Simulation summary

| crystal | space group | case | theory | remark | result |
|---|---|---|---|---|---|
| Ni | Fm-3m | (110) surface, 3.7 Å film | DFT (PBEsol) | - | average distance from each atom to its closest neighbor 2.318 Å; slab thickness d between the centres of the outermost atoms 2.274 Å; minimum distance between any two atoms 2.274 Å |
| SrMn2P2 | P-3m1 | (11-20) surface, 5.7 Å film | MACE-MPA-0 (machine-learned potential) | - | γ_surf 1.0 J m-2 |
| Sr2FeH6 | Fm-3m, no. 225 | - | DFT (PBE) | - | cell length a 7.442 Å; density 3.821 g/cc; average distance from each atom to its closest neighbor 1.845 Å; minimum distance between any two atoms 1.617 Å |
| ordered Ge0.125Si0.875 | R3m, no. 160 | In substitutional on Si (In_{Si}) (site 1 of 7), 1/28 substitution | DFT (PBEsol) | doubtful: the moment doesn't fit the electron count, so bands are partly filled on this k-mesh | cell spin magnetic moment 0.558 Bohr magnetons; maximum spin magnetic moment on a single atom 0.068 Bohr magnetons |
| GaSnTe2 (110) | P4/mmm, no. 123 | thickness t = 6.1 Å | DFT (r2SCAN) | - | work function Φ 4.5 eV |
| ZrSn2Se6 | C2/m | sheet, 2 layers | rev-vdW-DF2 | - | valence band maximum below the vacuum level 6.0 eV |
| ordered Na0.75Li0.25H | Pm-3m, no. 221 | - | DFT (PBEsol) | - | average electron effective mass 0.64 m₀ |
| orthorhombic PdSn (100) | - | thickness t = 9.1 Å | DFT (r2SCAN) | - | DOS near E_F (about ±0.2 eV) 0.373 states/eV per atom |